Computed values

1. Cs4IrS4 (C2/m): LDA (remark: not the ground state; doubtful: the run may have ended in a false, metastable or unconverged electronic or spin state) calculated band gap 0.0 eV
2. Ni<sub>3</sub>Ru<sub>3</sub>IrMo (P-4m2, no. 115), on the lattice of MoIrCo3Ni3: PBEsol calculated band gap 0.0 eV
3. ZnAgCr<sub>4</sub>Se<sub>8</sub> (F-43m, no. 216): r2SCAN bulk modulus 75 GPa
4. AgPd<sub>2</sub>Ge (P4/mmm, no. 123): MACE-MPA-0 (machine-learned potential) (remark: without LO-TO splitting) highest zone-center phonon 184 cm⁻¹
5. In<sub>2</sub>Y<sub>4</sub>O (P2<sub>1</sub>/m, no. 11), +1% biaxial strain in the (001) plane: r2SCAN longest distance from Y to its first shell of neighbours 2.218 Å, strain normal to the (001) plane -0.825 %
6. Hg<sub>3</sub>SeTe<sub>2</sub> (I-4m2, no. 119): WC calculated band gap 0.0 eV
7. SnZn<sub>6</sub>S<sub>3</sub>Se<sub>4</sub> (Cm, no. 8): HSE06 calculated band gap 2.7 eV
8. Sn<sub>2</sub>ZnLu (P4/nmm, no. 129): r²SCAN+D3(BJ) density of states within about 0.2 eV of the Fermi level 0.374 states/eV per atom
9. Ir<sub>2</sub>Mn (Cmcm, no. 63): LDA (remark: not the ground state; doubtful) density of states within about 0.2 eV of the Fermi level 0.983 states/eV per atom
10. Cd<sub>6</sub>BeTe<sub>7</sub> (R3, no. 146): optPBE-vdW volume 34 Å³ per atom
11. ReTa<sub>2</sub> (I4/mmm, no. 139), on the lattice of Ta2Cr: r2SCAN bulk modulus 329 GPa
12. tungsten (Cccm, no. 66): PBEsol density of states within about 0.2 eV of the Fermi level 0.970 states/eV per atom